First-principles data

Q: What does PET-MAD-S 1.6 (machine-learned potential) give for InGa₃Al₂As₂Sb₄ (space group P1, #1) (P1-ordered, unlike-pair fraction 36%)?
A: The energy relative to the P1 ordering with 50% unlike pairs is 6.546 meV/atom.

Task: estimate the PBEsol result for ZnGa₂SeTe₃ (space group P1, #1) (P1-ordered, unlike-pair fraction 42%).
Answer: energy relative to the P1 ordering with 50% unlike pairs 3.129 meV/atom

Q: What does PBEsol+D3 give for ZnIn₃AsSe₄ (space group P1, #1) (P1-ordered, unlike-pair fraction 39%) (remark: doubtful: it includes the strain energy of another functional's geometry)?
A: The energy relative to the P1 ordering with 50% unlike pairs is 11.97 meV/atom.

Task: estimate the PBEsol result for FrCs3H4O4 (space group P1) (P1 order with 40% unlike pairs).
Answer: energy relative to the P1 ordering with 50% unlike pairs -0.123 meV/atom

Task: estimate the B3LYP result for Ni₂BrCl₃ (space group P1̄, #2) (P1̄-ordered, unlike-pair fraction 43%) (remark: doubtful: it includes the strain energy of another functional's geometry).
Answer: energy relative to the P1 ordering with 50% unlike pairs -1.305 meV/atom

Q: What does HSE06 give for BaAu2SiS3Se (space group C2) (C2 order with 40% unlike pairs)?
A: The energy relative to the P1 ordering with 50% unlike pairs is -0.667 meV/atom.